DFT results

DFT-r2SCAN run on amorphous-phase InGaZnO4, O atom (bonded to 1 In, 1 Ga and 2 Zn; 3.89 Å from the defect) at an O vacancy (charge +2; the missing O was bonded to 2 Ga and 1 Zn; nearest metals Ga at 2.1 Å, Zn at 2.2 Å, Ga at 2.6 Å, Zn at 3.0 Å and In at 3.2 Å) (remark: such values missed their lab check; a learned potential made the glass) finished: ¹⁷O NMR quadrupolar coupling parameter C_Q = 0.81 MHz, quadrupolar asymmetry parameter ηQ = 0.22